Simulation summary

Formula, Symmetry, System, Functional, Remark, Result, measured
corundum-type In2O3, R-3c, "Cu substituting for In, 25% Cu", DFT-r2SCAN, -, theoretical widest gap near the Fermi level 0.943 eV; theoretical gap between filled and empty levels 0.943 eV, "undoped In2O3 (corundum type, R-3c): band gap 3.0 eV (approximate)"
trigonal AsSeCl, "P3m1, #156", -, PBEsol+D3(BJ)+SOC, -, hole mass (harmonic mean over directions) 0.670 m_e, -
tetragonal CuPd₂Mg, "I4/mmm, #139", "Au replacing Pd (site 1 of 2), on 1 of 16 sublattice sites", DFT-r2SCAN, -, substitution energy 0.3 eV, -
tetragonal Rh₆MnNb, "P4/mmm, #123", "neutral antisite Rh on the Mn sublattice, 32-atom simulation cell", DFT-r2SCAN, -, mean outward shift of the defect site's first shell of neighbours -0.018 Å; largest shift of a host atom 0.028 Å, -
cubic In₂Rh, "Fm-3m, #225", "(110) facet, t_film = 11.1 Å", optB88-vdW, -, work function 4.5 eV, -
orthorhombic Mo₃TaW₅, "Imm2, #44", -, DFT-PBEsol, -, density of states within about 0.4 eV of the Fermi level 0.468 states/eV per atom; energy of mixing from W5Mo4 and W5Ta4 in the I4/mmm structure -35.38 meV/atom, -
orthorhombic GaRh₅Y₆, "Immm, #71", -, N12, doubtful: it includes the strain energy of another functional's geometry, formation energy -0.7 eV per atom, -
tetragonal BiMg₂Li₂As, "P-4m2, #115", "Cd replacing Mg, on 1 of 8 sublattice sites", DFT-HSE06, doubtful: it includes the strain energy of another functional's geometry, substitution energy 0.7 eV, -
monoclinic WNbHf₂C₄, "C2/m, #12", "(010) facet, t_film = 4.7 Å", DFT-HSE06, -, density of states within about 0.2 eV of the Fermi level 0.279 states/eV per atom, -
NiRu₃Y₄, -, "slab model of the (100) surface, approximately 7 Å thick, {110} in cubic notation", DFT-HSE06, -, work function 3.7 eV, -
tetragonal AgPdCa₄, "P4/mmm, #123", "neutral Pd monovacancy, 24-atom simulation cell", DFT-PBEsol, -, density of states within about 0.4 eV of the Fermi level 0.670 states/eV per atom, -
trigonal AgScTe₂, "P-3m1, #164", "(11-20) facet, t_film = 10.4 Å", HISS+SOC, -, electron affinity 4.1 eV, -
tetragonal Pd₉ZrCa₂, "P4/mmm, #123", "neutral Pd monovacancy (site 2 of 4), 24-atom simulation cell", DFT-r2SCAN, -, mean outward shift of the defect site's first shell of neighbours -0.023 Å; largest shift of a host atom 0.165 Å, -
cubic InCu₄La, "F-43m, #216", "neutral La monovacancy, 24-site supercell, all Δμ = 0 relative to the elemental phases", optB86b-vdW, doubtful: it includes the strain energy of another functional's geometry, formation energy 2.3 eV, -
orthorhombic Ga₂IrO₆, "Pnnm, #58", "(100) facet, t_film = 9.0 Å", DFT-r2SCAN, -, work function 7.1 eV, -
tetragonal Cs₂N₃Br, "P4/mbm, #127", -, TASK, -, theoretical widest gap near the Fermi level 5.702 eV; theoretical gap between filled and empty levels 5.702 eV, -